monoclinic Al7GaN8 (space group Cm), B atom occupying a Ga lattice site, ordered alloy by DD-RSH-CAM -> (1+/0) donor level above the valence band 1.27 eV, (1+/0) donor level below the conduction band 4.71 eV
SiCl4 on the Si-terminated RhSi(011) surface (MnP type, axes b < a < c) with a precoverage of 7.6 Cl per nm², A = 1.58 nm² by rev-vdW-DF2 (remark: this method missed its lab check on clean surfaces) -> adsorption energy ΔE_ads (exothermic negative) -0.33 eV, change in adsorption energy relative to the clean surface (positive = weaker binding) 0.10 eV
homogeneous gas reaction in which InCl3 and SiF4 swap ligands to yield InCl2F and SiClF3 by PW6B95-D3(BJ)//ωB97X-D3(BJ) (remark: not checked against measurements) -> ΔH of reaction at 298 K 110.6 kJ/mol
amorphous phase of In-Ga-Zn-O with 10:1:1 cation stoichiometry, O atom (bonded to 4 In at 2.11 to 2.27 Å) (the higher in coupling of 2 such), undefected host, quenched structure no. 5 by HSE06 on r²SCAN geometries (remark: such values missed their lab check; a learned potential made the glass; the sign means little, as η is near 1) -> ¹⁷O C_Q 3.21 MHz
a-InGaO (In:Ga = 2:1), In atom (neighbours O at 2.14, 2.15, 2.15, 2.32 and 2.55 Å; H at 1.74 Å; nearest metal Ga at 3.24 Å; 1.74 Å from the defect) at interstitial H (charge -1; as H on metal; nearest metals In at 1.7 Å, In at 2.7 Å, In at 2.9 Å, In at 3.3 Å and In at 3.4 Å) by HSE06 on r²SCAN geometries (remark: such values missed their lab check, which had only other elements; a learned potential made the glass; usually not the lowest form at this charge; includes a lasting rearrangement of the glass) -> ¹¹⁵In C_Q -407 MHz, EFG tensor asymmetry 0.53
reactant complex of the gas-phase oxidative addition Ru(dmbd)(CO)2 + HBr → RuH(dmbd)Br(CO)2, singlet; dmbd: 2,3-dimethylbutadiene by PBE0-D3(BJ)//ωB97X-D3(BJ) (remark: not checked against measurements) -> enthalpy at 298 K with respect to the infinitely separated reactants -51.2 kJ/mol
anatase O2Ti, N atom occupying an O lattice site, total magnetic moment 0 μB for q = +5 and 1 μB for q = +4 by DD-r²SCAN (remark: it has rearranged away from the named sites; one charge is never the lowest (negative U); the host also self-traps holes; such barriers missed their lab check, and real ones can be far lower) -> classical hole trapping barrier from configuration-coordinate potential energy curves, defect charge +4 before capture 0.10 eV, Marcus barrier for hole capture in charge state +4 0.09 eV
a-SrTiO3, reaction Ti-O + H2 → Ti-H + H-O of one molecule with one Ti-O bond, at one 1.84 Å bond picked for a low product, with the attacked Ti bonded to 5 O, and the leaving O to 1 Ti and 4 Sr at angles of 89°, 95°, 105° and 159° to the bond, at the transition state by r²SCAN+rVV10 (remark: a learned potential made the glass; other bonds change too; reducing the cations instead may be far more favourable; the attacked bond doesn't fully break) -> Bader charge on the attacked Ti atom 2.24 e, q_Bader(leaving O) -1.29 e, QTAIM charge of the molecule's attacking H atom -0.43 e, QTAIM charge of the transferred H atom 0.29 e
reaction SiHF3 + HOCl → HCl + SiF3(OH) in aqueous solution, un-ionized molecules at 1 M in pure water, without explicit solvation by LC-ωPBE-D3(BJ)/SMD//B3LYP-D4 (remark: checked against only a few measurements) -> free energy of reaction ΔGr (T = 25 °C) -362.1 kJ/mol
zinc-blende AsGa, Si atom occupying an As lattice site complexed with a Si atom occupying an As lattice site, net charge -1, spin state S = 1/2, defect symmetry ~C2v by HSE06 (remark: probably depends on the cell's size) -> total net spin on arsenic atoms 0.46 electrons, total net spin on gallium atoms 0.24 electrons, total net spin on silicon atoms 0.29 electrons
fourth transition state in the aqueous cleavage of the Si-N bond of Si(NHSiH3)F2-NHSiH3 (a cluster model of silicon nitride) by water (helped by NH3), 3 further explicit waters, etchant at 1 mol/L, associative path; at this point: Si-N breaks by ωB97M-V/SMD//B3LYP-D4 -> Wiberg bond index of the Si–N bond to the leaving group 0.23, IAO charge on the central Si atom 1.88 e, IAO charge on the leaving N -0.96 e
MFM capacitor at 0 V (ferroelectric: tetragonal P4mm KNbO3 (001), both electrodes: Au (001)), 16 cation planes thick, ending in NbO2 below and KO above, fcc Au strained to fit the film, abrupt single-domain model, polarized toward the top interface by LDA on r²SCAN+rVV10 geometries (remark: not checked against measurements; sensitive to the k-mesh; a band edge is near the Fermi level in r2SCAN+rVV10, so carriers may spill into the film) -> out-of-plane electric field E_film (negative if opposed to the polarization P) 3.4 MV/cm
bare, unpassivated (111) Cu2O, C atom (in C5H8N2; bonded to H, C and N; one of 2 alike) of reacted 1,3-dimethylimidazol-2-ylidene (turned into C5H8N2O (with O from the slab, with no bond to the surface)), surface coverage 0.81 nm⁻² by HSE06 ΔSCF on r²SCAN+rVV10 geometries (remark: not checked against measurements; another termination may be more stable; the surface is metastable, as it has a lower form; includes a rearrangement of the slab; other products may be lower; less sure, as electrons probably drifted into a level that the hole pulls down) -> core-level C 1s binding-energy shift (relative to C bonded to H, C and N in gaseous IMe) 0.53 eV
amorphous HfF4, ligand transfer F* + BBr3 → Br* + BFBr2, which hands Br to a top Hf atom (originally bonded to 6 F), 1.39 nm² cell by transition-state theory on ωB97M-V//r²SCAN+rVV10 (remark: r2SCAN+rVV10 missed its lab check on barriers; one site of one small amorphous model) -> log10(rate/s⁻¹) per free site, from the gas at 1 Torr and 150 °C 3.8, log10(rate/s⁻¹) per free site, from the gas at 1 Torr and 250 °C 3.1, log10(rate/s⁻¹) per free site, from the gas at 1 Torr and 350 °C 2.7
baddeleyite-type HfO2, Si atom occupying a Hf lattice site complexed with a La atom occupying a Hf lattice site, charge 0, spin 1/2, about C1 symmetry, nucleus: O with 3 Hf at 2.05 to 2.12 Å, 2.68 Å from the atom with the most spin by HSE06 (remark: a lower, rearranged state exists) -> a_iso(¹⁷O) -5.01 MHz, ¹⁷O dipolar hyperfine coupling T (A∥ = a_iso + 2T) -3.52 MHz, CQ(¹⁷O) -0.73 MHz, asymmetry parameter of the electric-field-gradient (EFG) tensor 0.72, net spin within the atom's Voronoi cell 0.019 electrons, PAW-sphere s spin population of the atom 0.001 electrons
reaction Hf(N(CH3)2)3(NH2)(Cp)* → Hf(N(CH3)2)3(Cp)* + NH2* on Hf/N-terminated HfN(100) by rev-vdW-DF2 (remark: this method puts whole depositions too far uphill) -> ΔE_rxn (species adsorbed separately) 0.65 eV
orthorhombic NiSi (space group Pnma), pair of substitutional As on the Si site and off-centre substitutional C on the Ni site, MnP structure, 96-atom host supercell, relaxed distance 1.97 Å, ideal site distance 2.26 Å, no common host neighbors, C with 3 Si and 1 Ni neighbors by PBEsol on rescaled r²SCAN geometries (remark: not checked against measurements; may include binding to the vacancy beside C; the interaction reaches far, so further shells and periodic images may matter) -> binding energy (positive for attraction) -0.056 eV
carbon substituting for oxygen near the interface of amorphous Al2O3 on amorphous InGaZn4O7, at a depth of 6.6 Å in amorphous InGaZn4O7 from interface 1 by HISS (remark: one site in one model; a metastable level in HSE06; includes a wider rearrangement of the stack; the same calculation in HSE06 missed its lab check) -> defect level (+3/+2) above EV of a-InGaZn4O7 1.90 eV
GaSb (F-43m) with S on 1.56% of the Sb sites (2.7×10²⁰ cm⁻³), periodic array of neutral dopants, at the undoped r2SCAN+rVV10 lattice, no spin-orbit coupling by TASK on r²SCAN geometries (remark: not checked against measurements) -> Fermi level position above the conduction band edge of the undoped host in the rigid-band approximation (RBA) at the same electron count 0.431 eV, D(EF) for rigid bands of the pure host at matched electron density 2e+21 per eV per cm³
(0001) surface of β-Si3N4 covered with NH2 (6.0 nm⁻²) and NH (6.0 nm⁻²), reaction N-H* + Mg(EtCp)2 → N-Mg(EtCp)* + EtCpH (first ligand exchange), simulation cell of area 1.50 nm² by RPBE//r²SCAN+rVV10 (remark: not checked against measurements; includes a rearrangement after desorption) -> ΔE for desorption of the volatile product -1.00 eV
aqueous H2O2 with HF oxidizing the Ge-Ge bond of the germanium model cluster Ge(GeH3)3-GeH3, extra explicit H2O: 3, etchant: 1 M and preassociated, oxidation: single-step by ωB97M-V/C-PCM//B3LYP-D4 (remark: this method missed its lab check; B3LYP-D4 and ωB97M-V disagree, so the saddle may be misplaced; probably too high, as this functional overestimates saddles with a long O-O bond; ωB97M-V's barriers for Ge and SiGe are far above those from measured etch rates) -> Gibbs free energy barrier at 25 °C (largest rise from the reactants or any preceding minimum) 174.1 kJ/mol, lg(k/s⁻¹) per bond from Eyring theory at 25 °C and c(preassociated etchant) = 1 mol/L -17.7
bare h-La2O3(0001) slab, reaction LaCl3(PMe3)* + 3 H* (on O) → La vacancy holding 3 H + LaCl3(PMe3)(g) at a top La atom (originally bonded to 6 O), cell area 1.20 nm² by rev-vdW-DF2//r²SCAN+rVV10 (remark: not checked against measurements; a state may be metastable) -> E_des(etch product) 4.01 eV
2H-WSe2 (space group P63/mmc), Re on W's site next to a vacancy of Se, 2H polytype, at the measured lattice, charge -1, atom: Re with 5 Se at 2.47 to 2.50 Å, part of the defect by PBEsol ΔSCF on r²SCAN geometries (remark: such values missed their lab check, which had only other elements; the frozen core may make Re's shifts too large) -> Re 4f BE shift referenced to the rhenium-on-tungsten defect with charge +1 -1.60 eV
alpha-Al2O3, vacant O site complexed with a La atom occupying an Al lattice site, charge +1, spin 1/2, about C1 symmetry, nucleus: Al with 5 O at 1.78 to 2.00 Å, 2.94 Å from the atom with the most spin by HSE06 (remark: the isotropic part lacks core polarization) -> smallest-magnitude principal value of the ²⁷Al hyperfine tensor 73.0 MHz, intermediate-magnitude principal component of A(²⁷Al) 73.2 MHz, largest-magnitude principal value of the ²⁷Al hyperfine tensor 105 MHz
initially bare Mo(100), then modified (added S: 1.3 per nm²), recoil ejection of S from the surface, kick along the outward normal to the S atom, which has 5 S-Mo bonds to the surface and is outermost, 0.79 nm² cell at 0 K, one trajectory after a recoil of 7.391 eV by r²SCAN molecular dynamics -> restoring force on the sulfur atom at t = 8.2 fs 3.16 eV/Å, restoring force on the sulfur atom at t = 17.5 fs 3.84 eV/Å, restoring force on the sulfur atom at t = 26.94 fs 3.35 eV/Å, restoring force on the sulfur atom at t = 41.97 fs 1.47 eV/Å, restoring force on the sulfur atom at t = 62.26 fs 0.80 eV/Å, restoring force on the sulfur atom at t = 87.19 fs 0.43 eV/Å
amorphous phase of In-Ga-Zn-O with 2:1:3 cation stoichiometry, O atom (bonded to 1 In and 3 Zn; 2.79 Å from the defect) at interstitial H (charge -1; as H on metal; nearest metals Zn at 1.7 Å, Zn at 1.9 Å, Zn at 2.5 Å, Zn at 2.8 Å and Zn at 3.1 Å) by r2SCAN (remark: such values missed their lab check; a learned potential made the glass; usually not the lowest form at this charge; includes a lasting rearrangement of the glass) -> ¹⁷O C_Q 3.17 MHz, EFG tensor asymmetry 0.43
reaction Ru(C6H6)(tmm)* → Ru(CH2C(CH)CH2)(C6H6)* + H* on Ru(0001) precovered with 7.5 CO per nm², 1.59 nm² cell, tmm: trimethylenemethane by rev-vdW-DF2 -> TS C···H distance (bond cleavage) 1.58 Å, magnitude of the imaginary frequency at the transition state in the rigid-slab approximation 762 1/cm, transition-state net Bader charge of the adsorbate 0.30 e, ZPE difference between transition state and initial state -0.18 eV
tetragonal rutile O2Sn, Mo atom occupying a Sn lattice site, total magnetic moment 1 μB for q = +1 and 2 μB for q = 0 by HSE06 (remark: such energies were too low in their lab check) -> vertical photoionization energy for electron emission from charge state 0 1.03 eV, vertical emission energy for radiative hole capture at charge state 0 1.83 eV
amorphous phase of In-Ga-Zn-O with 1:2:1 cation stoichiometry, Ga atom (bonded to 5 O; 3.37 Å from the defect) at an O vacancy with one H 3.9 Å away (charge -1; as H on metal; the missing O was bonded to 2 Ga and 1 Zn; the metals nearest to the vacant site are Ga at 1.3 Å, Ga at 2.1 Å, In at 2.1 Å, Ga at 3.3 Å and Ga at 3.4 Å) by LAK on r²SCAN geometries (remark: such values missed their lab check; a learned potential made the glass; metals trap two of the electrons, and in HSE06 such forms are almost never as stable as charge +1; the sign means little, as η is near 1) -> ⁷¹Ga quadrupolar coupling constant C_Q -18.3 MHz
bilayer of GaSe-type GaInS2 (S-In-Ga-S from the bottom) on SnS2 in AbC BaaB stacking, sites labeled bottom to top, uppercase for anions and lowercase for cations, strained to the same lattice parameter by optB86b-vdW (remark: not checked against measurements) -> valence-band maximum (VBM) vs. vacuum above the slab -6.240 eV, E_CBM w.r.t. the vacuum above the top surface -5.097 eV
reaction Ru(tmm)(CO)3* → Ru(tmm)(CO)2* + CO* on Al-terminated RuAl(100) precovered with 5.0 C2H5 per nm², 1.61 nm² cell, tmm: trimethylenemethane by RPBE//rev-vdW-DF2 (remark: DFT didn't follow the whole path) -> ETS relative to the gas-phase reactant 4.71 eV
pristine (10-10) face of GaN, ordered monolayer of the sulfonic acid C6H6O3S (R-SO3H → RSO3* + H*, R = phenyl, H* on a surface anion), molecules packed at 2.43 per nm², 2 to a cell by rev-vdW-DF2 (remark: not checked against measurements) -> monolayer formation energy per molecule from the uncoated substrate and the vapor (negative values favorable) -3.98 eV, monolayer formation energy per unit area from the uncoated surface and the gas (negative if favourable) -9.7 eV/nm²